Calculated properties

Within r2SCAN+rVV10, a neutral Cu vacancy in CsCuWTe4 [I-4] is found to have a change of the net moment by a vacancy of 0.00 μB.
V_O[0] in tetragonal Ba2 Cu1 O6 W1 [I4/mmm, No. 139] was studied in DFT-r2SCAN, where its change of the net moment by a vacancy equals 0.79 μB.
A neutral Mg vacancy in Mg2Pd6B [P63mc] was studied in DFT-r2SCAN, where its change of the net moment by a vacancy equals 0.00 μB.
V_O[0] in cubic ordered In0.75Al1.25O3 [Ia-3d, No. 230] was studied in DFT-r2SCAN, where its change of the net moment by a vacancy equals 0.00 μB.
Within DFT-r2SCAN, v_Ga[0] in cubic Ga3 La3 O12 V2 [Ia-3d, No. 230] is found to have a change of the net moment by a vacancy of 0.99 μB.
Within DFT-r2SCAN, V_Se[0] in rhombohedral Li1 Sc1 Se2 [R-3m, No. 166] is found to have a change of the net moment by a vacancy of 1.07 μB.
Within DFT-r2SCAN, V_Nb[0] in hexagonal K1 Nb1 O2 [P63/mmc, No. 194] is found to have a change of the net moment by a vacancy of 1 μB.
Within HSEsol, V_O[0] in cubic Al1 Ba1 O6 Sr1 Ta1 [F-43m, No. 216] is found to have a change of the net moment by a vacancy of 0.00 μB.
Within DFT-r2SCAN, V_O[0] in rhombohedral Hf4 O15 Pb5 Zr1 [R3c, No. 161] is found to have a change of the net moment by a vacancy of 0.00 μB.
Within DFT-r2SCAN, V_Ga[0] in cubic Ag1 Ga1 Lu2 [Fm-3m, No. 225] is found to have a change of the net moment by a vacancy of 0.00 μB.
Within DFT-r2SCAN, v_O[0] in orthorhombic O5 Pa1 V1 [Pma2, No. 28] is found to have a change of the net moment by a vacancy of 2 μB.
Within DFT-r2SCAN, V_O[0] in orthorhombic Ga1 Ir1 O4 [Cmmm, No. 65] is found to have a change of the net moment by a vacancy of 0.41 μB.
Within DFT-r2SCAN, V_Sc[0] in monoclinic Br1 H2 Sc1 [P21/c, No. 14] is found to have a change of the net moment by a vacancy of 1 μB.
Within DFT-r2SCAN, a neutral Mg vacancy in Mg9PtSi10P20 [I-4] is found to have a change of the net moment by a vacancy of 0.01 μB.
V_O[0] in orthorhombic Al1 Cs1 Ge1 O4 [Pna21, No. 33] was studied in DFT-r2SCAN, where its change of the net moment by a vacancy equals 0.00 μB.
Within DFT-r2SCAN, V_Ni[0] in tetragonal Ni5 Pt4 [I4/mmm, No. 139] is found to have a change of the net moment by a vacancy of -1.05 μB.
V_S[0] in cubic Cu6 Ge1 Mo1 S8 [F-43m, No. 216] was studied in DFT-r2SCAN, where its change of the net moment by a vacancy equals 0.00 μB.
V_Zn[0] in orthorhombic Hf1 Ir1 Zn1 [Cmcm, No. 63] was studied in DFT-r2SCAN, where its change of the net moment by a vacancy equals 0.00 μB.
Within DFT-r2SCAN, a neutral O vacancy in NiCr3Ru4(BO3)8 [R-3] is found to have a change of the net moment by a vacancy of 2 μB.
Within DFT-r2SCAN, a neutral Sc vacancy in ScAl [Pm-3m] is found to have a change of the net moment by a vacancy of -2.32 μB.
Within DFT-r2SCAN, V_N[0] in trigonal Al1 Be4 C2 N1 [P3m1, No. 156] is found to have a change of the net moment by a vacancy of 0.00 μB.
A neutral O vacancy in NiFe2(PO4)2 [P21/c] was studied in r2SCAN+U, where its change of the net moment by a vacancy equals 0.00 μB.
V_Ga[0] in β-digallium triselenide [Cc, No. 9] was studied in DFT-r2SCAN, where its change of the net moment by a vacancy equals 0.95 μB.
V_N[0] in monoclinic Hf29 In1 N40 [C2/m, No. 12] was studied in DFT-r2SCAN, where its change of the net moment by a vacancy equals 0.00 μB.